Calculated properties

HSE06 predicts that monoclinic Ag$_{2}$MgSnSTe$_{3}$ [Cc] (on the lattice of Ag2CdSnSTe3) has a calculated smallest direct gap of 0.823 eV.